Calculated properties

BaLaNiTe₃ (space group Cmcm) by r²SCAN+rVV10 -> per-atom electron population of the occupied Ba(5p) states 6.0, DOS-weighted average of E − E_VBM over occupied Ba 5p states -13.86 eV, per-atom electron population of the occupied La(5d) states 2.0, per-atom electron population of the occupied La(4f) states 0.2, DOS-weighted average of E − E_VBM over occupied La 4f states -1.59 eV, per-atom electron population of the occupied Ni(3d) states 8.8
ScS (space group P6₃/mmc) by r²SCAN -> per-atom electron population of the occupied Sc(3d) states 2.0, EF-referenced center of mass of the occupied Sc 3d partial DOS -3.34 eV, per-atom electron population of the occupied S(3p) states 4.8, EF-referenced center of mass of the occupied S 3p partial DOS -5.43 eV